DFT results

Calculations on scandium and tantalum co-doped tetragonal-phase HfO2 (P42/nmc), at 6.25% and 6.25% of cation sites, respectively (zero pressure, one Hf28Sc2Ta2O64 SQS) with DFT (PBEsol) (remark: not checked against measurements; the tetragonal cell is distorted, and is tetragonal only on average; the atoms moved further after the cell was relaxed, which leaves some stress) yield a calculated energy gap (counting any defect levels) of 3.92 eV.
Calculations on an O atom (neighbours Ga at 1.83 Å (which has 3 O), Zn at 1.93 Å (4 O), Zn at 1.96 Å (4 O); 2.92 Å from the defect) at an O vacancy (charge +1; the missing O was bonded to 1 Ga and 3 Zn; nearest metals Ga at 2.0 Å, Zn at 2.2 Å, Zn at 2.3 Å, Zn at 2.7 Å and Zn at 3.3 Å) in amorphous ternary oxide containing gallium and zinc in a mole ratio of 1 to 2 with r2SCAN meta-GGA (remark: a learned potential made the glass; this form is never the stable one in HSE06) yield a s-like net spin within the atom's PAW radius of 0.007 electrons and a np↑ − np↓ within the atomic PAW sphere of 0.077 electrons.